Calculated properties

Compound; Space group; System; Method; Remark; Result
amorphous InGaZnO4 cooled from the melt at 3 K/ps; -; "O atom (neighbours Ga at 1.84 Å (which has 4 O), Zn at 1.94 Å (4 O), In at 2.09 Å (5 O); 2.54 Å from the defect) at interstitial H (charge 0; as H on metal; nearest metals Zn at 1.8 Å, Ga at 2.7 Å, Zn at 2.8 Å, Ga at 3.1 Å and Ga at 3.2 Å)"; LAK on r²SCAN geometries; "a learned potential made the glass; this form is never the stable one in HSE06"; "net s spin on the atom (in its PAW sphere) 0.005 electrons; net p spin on the atom (in its PAW sphere) 0.047 electrons"
1,2,4-triazole adsorbed on W(110), with half a layer of O in threefold hollows (2×1); -; coverage 0.88 per nm², intact; r²SCAN+rVV10; "not checked against measurements; at best metastable, as a reacted form is lower in r2SCAN+rVV10"; adsorption energy (negative if bound) -1.35 eV
Rh(111) with a quarter monolayer of C; -; -; r²SCAN+rVV10; "the slab's magnetism may be an artefact; the added element's arrangement is assumed"; work function 5.70 eV
clean Si(001)-2×1, calculated in a cell of four dimers; -; reaction Si2H6(g) → Si2H5* + H* (dissociative adsorption) at the two atoms of one dimer (bare Si and bare Si), 1.18 nm² cell; transition-state theory on RPBE//r²SCAN+rVV10; r2SCAN+rVV10 missed its lab check on barriers; "log10 of the rate of crossing the barrier in s⁻¹ (from the gas at 1 Torr, per free site, 400 °C) -1.5; log10 of the rate of crossing the barrier in s⁻¹ (from the gas at 1 Torr, per free site, 600 °C) -0.8; log10 of the rate of crossing the barrier in s⁻¹ (from the gas at 1 Torr, per free site, 800 °C) -0.4; log10 of the rate of crossing the barrier in s⁻¹ (from the gas at 1 Torr, per free site, 1000 °C) 0.0"
gas-phase ion-pair formation e⁻ + MeN=CH2 → CH2NCH2⁺ + H⁻ + e⁻; -; parent molecule: N-methylmethanimine; CCSD(T)//ωB97X-D3(BJ); not checked against measurements; thermochemical threshold energy at 0 K 9.86 eV
reorganized amorphous HfO2 surface with F after removal of 3.3 O/nm² and addition of 2 F in place of each; -; reaction O(surface) + F2(g) → 2 F(surface) + 1/2 O2(g), 1.20 nm² cell; rev-vdW-DF2//r²SCAN+rVV10; "not checked against measurements; a rebuilt layer, which a real surface needn't reach; one patch of a glass that a learned potential made; the slab may be too thin"; mean reaction energy (from zero up to this coverage) -4.45 eV
Ni-terminated δ-Ni2Si(100) with Cu substituted for one Ni atom 0.7 Å below the surface; -; axes b < a < c; BEEF-vdW on rescaled rev-vdW-DF2 geometries; the same calculation in rev-vdW-DF2 missed its lab check on pure metals; segregation energy (from the like site 3.8 Å deep, negative if this site is favored) -0.43 eV
amorphous In-Ga oxide (In:Ga = 2:1); -; O atom (bonded to 4 In at 2.08 to 2.46 Å), defect-free, quenched sample 2; HSE06 on r²SCAN geometries; "such values missed their lab check; a learned potential made the glass"; quadrupole coupling C_Q of ¹⁷O 3.33 MHz
a-Al2O3 with a surface OH coverage of 7.2 per nm²; -; "MoCl5 adsorbed on a full inhibitor layer of butyl(dimethylamino)dimethylsilane (bound by SiMe2(nBu)(NMe2) + H* → SiC6H15* + C2H7N; 2.7 per nm²), less one molecule per cell,, 1.11 nm² cell"; r²SCAN+rVV10; "one patch of a glass that a learned potential made; the reference layer relaxed to a lower form; the slab has a lower form"; "shortest distance from the molecule's Cl to the surface's H 2.23 Å; shortest distance from the molecule's Mo to the surface's O 2.17 Å; height of the precursor's Mo above the undisturbed layer's top heavy atom -1.3 Å; net Bader charge of the adsorbed molecule -0.15 e"
alpha-beryllia; -; Li replacing Be (LiBe), in the growth that favours it most, with chemical potentials relative to the elements of -2.45 eV for Li and -4.85 eV for Be; r²SCAN with HSE06 band edges; not checked against measurements; "formation energy with Fermi level at valence band top (charge -1) 3.54 eV; formation energy with Fermi level in mid gap -1.24 eV"
Al3Lu; Pm-3m; antisite disorder, long-range order parameter 0.00, where 1 is ordered and 0 random; PBEsol; "the lattice partly rebuilt itself on relaxing; a cell changed shape, which a film might not allow"; "density of states at the Fermi level 0.48 states/(eV atom); energy above the perfect crystal 0.221 eV/atom"
isolated Mg atom on unsupported graphene with a divacancy whose rim has 4 C sites occupied by O; -; -; HSE06+rVV10 on r²SCAN+rVV10 geometries; the same calculation in r2SCAN+rVV10 missed its lab check; "binding energy (at its deepest site, against the free atom, positive if bound) 0.53 eV; energy relative to an adatom on the pristine sheet (at its deepest site) -0.36 eV"
4H-silicon carbide; -; O interstitial (O_i), 4H polytype, charge -1, spin 1/2, about Cs symmetry; HSE06; "this charge is never the stable one; probably depends on the cell's size"; "net spin on all the C atoms 0.30 electrons; net spin on all the O atoms 0.01 electrons; net spin on all the Si atoms 0.69 electrons"
reconstructed clean β-Ga2O3(010) surface after replacement of 0.7 O atoms per nm² with 2 Cl each; -; 1.37 nm² cell; r²SCAN+rVV10; a rebuilt layer, which a real surface needn't reach; number of broken back bonds in the cell 5
GaN (gallium(III) nitride); -; F interstitial (F_i), charge -1; HSE06; -; "distance from F to Ga (the 4th to 6th nearest Ga) 2.56 Å; stretching force constant between F and Ga (the 4th to 6th nearest Ga) -0.3 eV/Å²"
H interstitial at the SiO2/Si0.5Ge0.5(001) interface (Si0.5Ge0.5 strained to Si); -; 8.4 Å into the Si0.5Ge0.5 from interface 1, bonded to 1 Ge + 1 Si at charge +1, bonded to 1 Si at charge -1; TASK; "one site in one model; one charge is only metastable; the same calculation in HSE06 missed its lab check"; transition level above valence band of Si0.5Ge0.5 (0/-1) -0.11 eV
oxygen vacancy in amorphous In–Zn–O (In:Zn = 1:5); -; 150-atom sample no. 3, Fermi level at the conduction band minimum, against ½O2; HSE06; "a learned potential made the glass; not checked against measurements; corrected for the glass's own relaxation; a lower path may be missing"; lowest formation energy plus long-range migration barrier (charge +2) 3.19 eV
clean (100)-oriented TiN surface; -; "C atom (bonded to H and 2 C; one of 5 alike) of intact adsorbed PhSH, coverage 0.86 per nm²"; RPBE ΔSCF on r²SCAN+rVV10 geometries; not checked against measurements; core-level C 1s binding-energy shift (relative to C bonded to H and 2 C in gaseous PhSH, 1.39 and 1.39 Å from its heavy neighbours, after adding the adsorbate-free surface's work function) -2.69 eV
CaSi2 (calcium disilicide); #166; nitrogen displaced off-center from the silicon lattice site, the 6c Si site whose nearest neighbor is Si at 2.43 Å; r²SCAN; "not checked against measurements; a host atom left its site as it relaxed"; "formation energy relative to that of N's most stable site (extreme Ca-rich limit, where a native defect costs no energy) 1.79 eV; formation energy relative to that of N's most stable site (extreme Si-rich limit, where a native defect costs no energy) 3.19 eV; formation energy relative to that of N's most stable site (chemical potentials midway between their two extremes) 2.49 eV"
F⁺ fragment ion production via e⁻ + CH2FCHF2 → CHF2CH2 + F⁺ + 2e⁻ in the gas phase; -; parent molecule: 1,1,2-trifluoroethane; r²SCAN-D4//ωB97X-D3(BJ); -; thermochemical threshold energy at 0 K 22.08 eV
amorphous gallium zinc oxide with an atomic Ga:Zn ratio of 2:1; -; "Zn atom (bonded to 4 O; 3.72 Å from the defect) at an O vacancy holding one H (charge -1; as H on metal; the missing O was bonded to 2 Ga and 2 Zn; nearest metals Ga at 1.1 Å, Ga at 1.7 Å, Zn at 2.5 Å, Ga at 3.2 Å and Zn at 3.4 Å)"; HSE06 on r²SCAN geometries; "such values missed their lab check; a learned potential made the glass; metals trap two of the electrons, and in HSE06 such forms are almost never as stable as charge +1; includes a lasting rearrangement of the glass"; quadrupole coupling C_Q of ⁶⁷Zn -25.3 MHz
EtSH adsorbed on α-cristobalite SiO2(101) with 4.9 F per nm²; -; coverage 0.61 per nm², intact; HSE06-D3//r²SCAN+rVV10; not checked against measurements; adsorption energy (negative if bound) -0.40 eV
aqueous oxidation of the Si-H bond of Si(SiH3)(NH2)(OH)-H (a cluster model of silicon with nitrogen) by H2O2; -; 3 further explicit waters, etchant at 1 mol/L, multistep oxidation; ωB97M-V/C-PCM//B3LYP-D4; "this method missed its lab check; probably overstates the barrier, as another protonated group would leave first; probably too high, as this functional overestimates saddles with a long O-O bond"; "Gibbs energy barrier at 25 °C (largest rise from the reactants or any minimum reached first) 92.3 kJ/mol; log10 of the Eyring rate per bond in s⁻¹ (25 °C, 1 mol/L of etchant) -3.4"
Ni/W2N(001) (single adatom, clean surface, tetragonal β-Mo2N structure type); -; -; RPBE; "the same calculation in r2SCAN+rVV10 missed its lab check on metal adatoms; the adatom is metastable, as it's lower once it enters or rearranges the surface; the surface is metastable, as it has a lower form"; adsorption energy from the free atom (negative if bound) -3.911 eV
reaction Mo(N(CH3)2)4* → Mo(N(CH3)2)3* + N(CH3)2* on Mo/N-terminated β-Mo2N(001); -; -; RPBE//rev-vdW-DF2; this method puts whole depositions too far uphill; reaction energy (each species adsorbed separately) -1.81 eV
reaction Ru(O2CH)(g) + e⁻ → Ru⁺(g) + O2CH⁻(g) + e⁻; -; -; B2GP-PLYP-D3(BJ)//ωB97X-D3(BJ); "not checked against measurements; an atom's spin-orbit lowering may be too small"; thermochemical threshold energy at 0 K 7.43 eV
amorphous In-Ga-Zn oxide (In:Ga:Zn = 1:3:2); -; "Zn atom (neighbours O at 1.92, 1.97 and 2.31 Å; H at 1.57 Å; nearest metal Zn at 2.93 Å; 1.57 Å from the defect) at an O vacancy holding one H (charge -1; as H on metal; the missing O was bonded to 1 In, 1 Ga and 1 Zn; nearest metals Zn at 1.8 Å, In at 2.3 Å, Ga at 2.8 Å, Zn at 3.2 Å and Ga at 3.5 Å)"; r²SCAN; "such values missed their lab check; a learned potential made the glass; metals trap two of the electrons, and in HSE06 such forms are almost never as stable as charge +1; includes a lasting rearrangement of the glass"; "quadrupole coupling C_Q of ⁶⁷Zn 39.5 MHz; field-gradient asymmetry η 0.62"
isolated neutral Si–Zn atom pair; -; lowest electronic state found, classical scattering by the repulsive part of the potential, Si striking Zn at rest, by laboratory energy; scalar-relativistic r²SCAN; not checked against measurements; "nuclear stopping cross section (at 143 eV) 179 eV Å²; nuclear stopping cross section (at 429 eV) 320 eV Å²; nuclear stopping cross section (at 1430 eV) 540 eV Å²; nuclear stopping cross section (at 4289 eV) 752 eV Å²"
isolated neutral Sc–Y atom pair; -; lowest electronic state found, spin-unrestricted; scalar-relativistic r²SCAN; -; "expectation value of S² (1.2 Å apart) 6.01; expectation value of S² (1.3 Å apart) 6.01; expectation value of S² (1.4 Å apart) 6.01; expectation value of S² (1.5 Å apart) 6.01; expectation value of S² (1.6 Å apart) 6.02; expectation value of S² (1.8 Å apart) 0.00"
amorphous multicomponent oxide with In, Ga and Zn cations in a mole ratio of 5:1:6; -; "In atom (bonded to 5 O; 3.15 Å from the defect) at interstitial H (charge -1; as a hydroxyl; nearest metals Zn at 2.4 Å, Zn at 2.5 Å, In at 2.6 Å, In at 2.6 Å and In at 3.1 Å)"; r²SCAN; "such values missed their lab check, which had only other elements; a learned potential made the glass; it may ionize in a larger cell; metals trap two of the electrons, and in HSE06 such forms are almost never as stable as charge +1; includes a lasting rearrangement of the glass; the sign means little, as η is near 1"; "quadrupole coupling C_Q of ¹¹⁵In -130 MHz; field-gradient asymmetry η 0.93"
I-covered NiAl(110) at a coverage of 1.1 I atoms/nm², starting from the clean surface; -; 0.92 nm² cell; r²SCAN+rVV10; this method missed its lab check on level shifts; "work function 4.61 eV; change in work function from the unmodified surface -0.27 eV"
LaCl3 (10-10) surface; -; reaction La* + Cl* + CH4(g) → La(CH3)* + HCl(g) at a top La atom (originally bonded to 8 Cl), 1.96 nm² cell; ωB97M-V//r²SCAN+rVV10; not checked against measurements; reaction energy of the ligand's uptake 2.94 eV